DFT results

| Compound | Case | Method | Remark | Core-level C 1s binding-energy shift (relative to C bonded to 2 C in gaseous hexyne) [eV] | Initial-state part of the C 1s shift (relative to C bonded to 2 C in gaseous hexyne) [eV] | Final-state (screening) part of the C 1s shift (relative to C bonded to 2 C in gaseous hexyne) [eV] |
|---|---|---|---|---|---|---|
| α-cristobalite SiO2(101) with 4.9 single silanols per nm² | C atom (in a molecule with no bond to the surface; bonded to 2 C; one of 2 alike) of intact adsorbed 3-hexyne, coverage 0.61 per nm² | r²SCAN ΔSCF on r²SCAN+rVV10 geometries | not checked against measurements | 0.13 | 0.84 | -0.71 |